Compound & Symmetry & Case & Functional & Remark & Result \\
\hline
dinickel silicide & I4/mmm & at the lattice parameters of Pt₂Si & DFT (PBE) & - & near-Fermi-level density of states (DOS, window half-width ≈ 0.2 eV) 0.652 states/eV per atom; average Fermi velocity 4.707 10⁵ m/s; maximum local spin moment 0.000 μB \\
Ga₂AlN₂Sb & Cm & - & DFT (PBE) & - & near-Fermi-level density of states (DOS, window half-width ≈ 0.2 eV) 0.208 states/eV per atom \\
Ta₂Nb₂AsBi₃ & C2 & biaxially strained by +2% in the (001) plane & DFT (PBEsol) & - & near-Fermi-level density of states (DOS, window half-width ≈ 0.2 eV) 0.296 states/eV per atom \\
BaSi2 & P6/mmm & - & DFT (r2SCAN) & - & near-Fermi-level density of states (DOS, window half-width ≈ 0.2 eV) 0.577 states/eV per atom; average Fermi velocity 5.901 10⁵ m/s \\
niobium zirconium oxide (NbZrO₄) & P4̄m2 & biaxially strained by -1.2% in the (001) plane & DFT (PBE) & - & near-Fermi-level density of states (DOS, window half-width ≈ 0.2 eV) 0.649 states/eV per atom; strain-induced change in total energy 5.505 meV per atom; average in-plane normal stress (+ tensile, − compressive) -6.688 GPa \\
TiSi₂NbC₄ & P3m1 & - & DFT (PBE) & - & near-Fermi-level density of states (DOS, window half-width ≈ 0.2 eV) 0.316 states/eV per atom \\
Pt2CuAl & P4/mmm & +1% biaxial strain in the (100) plane, other dimensions held & DFT (PBE) & - & near-Fermi-level density of states (DOS, window half-width ≈ 0.2 eV) 0.206 states/eV per atom; average Fermi velocity 5.728 10⁵ m/s; strain-induced change in total energy 3.529 meV per atom; average in-plane normal stress (+ tensile, − compressive) 4.111 GPa \\
strontium cadmium sulfide (SrCd₂S₃) & Cmmm & - & DFT (r2SCAN) & - & near-Fermi-level density of states (DOS, window half-width ≈ 0.2 eV) 0.077 states/eV per atom \\
CuInTe2 & C2/m & -0.5% biaxial strain in the (100) plane & DFT (PBE) & - & near-Fermi-level density of states (DOS, window half-width ≈ 0.2 eV) 0.656 states/eV per atom; average Fermi velocity 5.776 10⁵ m/s; strain-induced change in total energy 0.387 meV per atom; average in-plane normal stress (+ tensile, − compressive) -0.353 GPa \\
Ni3Cu3Sn2 & R3m & - & DFT (r2SCAN) & - & near-Fermi-level density of states (DOS, window half-width ≈ 0.2 eV) 0.433 states/eV per atom \\
Zr & Fm-3m & - & DFT-LDA & - & near-Fermi-level density of states (DOS, window half-width ≈ 0.2 eV) 1.370 states/eV per atom; average Fermi velocity 5.304 10⁵ m/s \\
rock-salt lanthanum monotelluride & Fm3̄m & biaxially strained by -0.75% in the (110) plane & DFT (PBE) & - & near-Fermi-level density of states (DOS, window half-width ≈ 0.2 eV) 0.725 states/eV per atom; average Fermi velocity 6.130 10⁵ m/s \\
rubidium vanadium sulfide (Rb₄VS₄) & P4̄3m & biaxially strained by +1% in the (110) plane & DFT (PBE) & - & near-Fermi-level density of states (DOS, window half-width ≈ 0.2 eV) 0.583 states/eV per atom; spin polarization P close to the Fermi level 100 %; maximum local spin moment 0.958 μB; strain-induced change in total energy 0.407 meV per atom; average in-plane normal stress (+ tensile, − compressive) 0.221 GPa \\
Ni3Sn2Sb2 & C2/m & -3% uniaxial strain along [001] & DFT-LDA & - & near-Fermi-level density of states (DOS, window half-width ≈ 0.2 eV) 0.401 states/eV per atom; strain-induced change in total energy 6.361 meV per atom; uniaxial stress (tension positive) -4.043 GPa \\
Mn-Co compound MnCo₃ & P4/mmm & biaxially strained by +2% in the (001) plane & DFT (PBEsol) & doubtful & near-Fermi-level density of states (DOS, window half-width ≈ 0.2 eV) 1.149 states/eV per atom \\
Cu-Ga-Al compound Cu₂GaAl₃ & Pmmm & - & DFT (PBEsol) & - & near-Fermi-level density of states (DOS, window half-width ≈ 0.2 eV) 0.332 states/eV per atom \\
cadmium tin selenide (CdSnSe₂) & P4/nmm & - & rev-vdW-DF2 & - & near-Fermi-level density of states (DOS, window half-width ≈ 0.2 eV) 0.252 states/eV per atom \\
Ta-Nb-Ru compound Ta₂NbRu₃ & P4/mmm & - & DFT (PBEsol) & - & near-Fermi-level density of states (DOS, window half-width ≈ 0.2 eV) 0.756 states/eV per atom \\
AgIn2 & R-3m & - & DFT (PBE) & - & near-Fermi-level density of states (DOS, window half-width ≈ 0.2 eV) 0.399 states/eV per atom; average Fermi velocity 10.84 10⁵ m/s; Drude plasma energy ħω_p averaged over directions 8.869 eV; ab-plane unscreened plasma frequency 9.031 eV; unscreened plasma frequency along c 8.536 eV; orientationally averaged ρλ figure of merit 8.454 10⁻¹⁶ Ω m² \\
Sc₄C₂Ge & R3m & - & rev-vdW-DF2 & - & near-Fermi-level density of states (DOS, window half-width ≈ 0.2 eV) 0.511 states/eV per atom \\
Co-Fe-Cd compound Co₂FeCd & Fm3̄m & at the lattice parameters of Co₂FeAl & revPBE & - & near-Fermi-level density of states (DOS, window half-width ≈ 0.2 eV) 0.803 states/eV per atom; average Fermi velocity 2.834 10⁵ m/s; spin polarization P close to the Fermi level -52.55 %; maximum local spin moment 2.660 μB \\
ThPd & Pnma & +0.5% biaxial strain in the (001) plane & DFT (r2SCAN) & - & near-Fermi-level density of states (DOS, window half-width ≈ 0.2 eV) 0.823 states/eV per atom; strain-induced change in total energy 0.326 meV per atom; average in-plane normal stress (+ tensile, − compressive) 0.358 GPa \\
IrOS & P3m1 & - & vdW-DF & - & near-Fermi-level density of states (DOS, window half-width ≈ 0.2 eV) 1.042 states/eV per atom; average Fermi velocity 1.873 10⁵ m/s \\
chromium hafnium zirconium nitride (Cr₂HfZrN₄) & Cmmm & biaxially strained by -4.5% in the (001) plane & DFT-LDA & - & near-Fermi-level density of states (DOS, window half-width ≈ 0.2 eV) 0.392 states/eV per atom; spin polarization P close to the Fermi level 13.21 %; maximum local spin moment 2.333 μB \\
AlNb3 & R-3m & - & DFT (PBEsol) & - & near-Fermi-level density of states (DOS, window half-width ≈ 0.2 eV) 0.828 states/eV per atom; average Fermi velocity 4.444 10⁵ m/s \\
Mn-Ru-Pt-Pd compound MnRu₃Pt₂Pd₂ & Pmmm & - & DFT (PBE) & not the ground state & near-Fermi-level density of states (DOS, window half-width ≈ 0.2 eV) 1.204 states/eV per atom; spin polarization P close to the Fermi level 21.35 %; maximum local spin moment 2.108 μB \\
Ag-In-Bi compound AgIn₂Bi₂ & I4mm & at the lattice parameters of CuIn₂Bi₂ & PBE+D3(BJ) & - & near-Fermi-level density of states (DOS, window half-width ≈ 0.2 eV) 0.506 states/eV per atom \\
copper & Fm3̄m & - & DFT (r2SCAN) & - & near-Fermi-level density of states (DOS, window half-width ≈ 0.2 eV) 0.276 states/eV per atom; average Fermi velocity 11.77 10⁵ m/s \\
elemental sulfur & Pm3̄m & - & DFT-LDA & - & near-Fermi-level density of states (DOS, window half-width ≈ 0.2 eV) 0.451 states/eV per atom; average Fermi velocity 14.92 10⁵ m/s \\
Sn2PbSi & Pmm2 & on the lattice of Sn2GeSi & DFT (PBEsol) & doubtful & near-Fermi-level density of states (DOS, window half-width ≈ 0.2 eV) 0.069 states/eV per atom \\
CdSiTe₂ & P6̄m2 & - & r2SCAN+rVV10 & doubtful & near-Fermi-level density of states (DOS, window half-width ≈ 0.2 eV) 0.082 states/eV per atom \\
elemental antimony & I4₁/amd & - & DFT-LDA & - & near-Fermi-level density of states (DOS, window half-width ≈ 0.2 eV) 0.525 states/eV per atom; average Fermi velocity 13.80 10⁵ m/s \\